Computed values

Compound, Case, Theory, Remark, Result
otherwise H-covered (11-20) surface of 4H-SiC, "reaction NH2* → NH* + H* (decomposition of an adsorbed fragment; the group's H moves to a surface C atom that is bonded to its site) at two bonded surface atoms (Si-NH2 and bare C), 1.07 nm² surface cell", HSE06-D3(BJ)//r²SCAN+rVV10, not checked against measurements, ΔE_rxn 0.41 eV
surface reaction Mo(NH)I2(ads) → MoI2(ads) + NH(ads) on Mo/N-terminated β-Mo2N(001), -, optB88-vdW//rev-vdW-DF2, this method puts whole depositions too far uphill; the program warned about an electronic state, energy of reaction with all species adsorbed separately 0.11 eV
reaction Ru(acac)(CO)2* → Ru(acac)(CO)* + CO* on Ru(10-11), acac: acetylacetonate, RPBE//rev-vdW-DF2, this method puts whole depositions too far uphill, energy of reaction with all species adsorbed separately -0.16 eV
bare (100) face of TiN, "reaction IMe → C5H7N2* + H* (by C-H scission, with the H going to the surface's N; IMe = 1,3-dimethylimidazol-2-ylidene), 1.16 nm² supercell", rev-vdW-DF2//r²SCAN+rVV10, not checked against measurements, reaction energy from the separated reactants to the adsorbed products -0.60 eV
dissociation of adsorbed SiCl3I into SiCl2I* and Cl* on Si-terminated C54 TiSi2(111), -, r²SCAN+rVV10//rev-vdW-DF2, not checked against measurements, energy of reaction with all species adsorbed separately -0.75 eV
Cl-terminated monoclinic HfO2(-111) (2.3 terminal and 6.9 bridging Cl nm⁻²), "reaction Cl* + SiMe3(NMe2) → NMe2* + SiMe3Cl (SiMe3(NMe2) = (dimethylamino)trimethylsilane), 1.31 nm² supercell", optB88-vdW//r²SCAN+rVV10, not checked against measurements; includes the strain of a crowded layer, reaction energy from the separated reactants to the adsorbed products -0.02 eV; ΔE_rxn (separated reactants → separated products) 0.48 eV; energy required to desorb the gaseous product 0.50 eV
CH2NH2(a) → CHNH2(a) + H(a) on the Mo(110) facet, -, optB88-vdW//rev-vdW-DF2, not checked against measurements, energy of reaction with all species adsorbed separately -0.29 eV
clean (111) facet of Pt, "reaction Si(nPr)(OMe)3 → Si(nPr)(OMe)2* + OMe* (Si(nPr)(OMe)3 = trimethoxy(propyl)silane), 1.07 nm² supercell", rev-vdW-DF2//r²SCAN+rVV10, not checked against measurements; its electronic state is in doubt, reaction energy from the separated reactants to the adsorbed products -0.39 eV
Si0.5Ge0.5(100) 2×1 with a single F bonded to each dimer atom, "etch step (*Ge)(*GeF)(*Si)SiF → the surface without it + SiF2(g) (SiF2 leaving, with its neighbour's F), initial bond lengths at one Si site: Si–F 1.59 Å, Si–Si 2.36 Å, Si–Ge 2.39 and 2.47 Å, cell area 1.22 nm²", r²SCAN+rVV10, this method missed its lab check on desorption; for the first to leave a perfect terrace; one random arrangement of the alloy; other bonds change too, E_rxn to the isolated products 3.15 eV
SiClF3* → SiF3* + Cl* on the Si-terminated NiSi2(111) surface, -, optB88-vdW//rev-vdW-DF2, not checked against measurements, energy of reaction with all species adsorbed separately -0.82 eV
α-cristobalite SiO2(101) with 4.9 single silanols per nm², "reaction O-[C3H9Si]* + Ru(EtCp)2 → O-Ru(EtCp)* + [C3H9Si]EtCp (Ru(EtCp)2 = bis(ethylcyclopentadienyl)ruthenium) at a full inhibitor layer of (dimethylamino)trimethylsilane (bound by SiMe3(NMe2) + H* → SiC3H9* + C2H7N; 2.5 per nm²), less one molecule per cell,, 1.63 nm² cell", ωB97M-V//r²SCAN+rVV10, not checked against measurements, reaction energy from the separated reactants to the adsorbed products 2.60 eV
elementary step CH3C(CH3)NCCHN* → CH3C(CH2)NCCHN* + H* at the Co/Si-terminated (100) surface of CoSi, -, RPBE//rev-vdW-DF2, not checked against measurements, energy of reaction with all species adsorbed separately 0.29 eV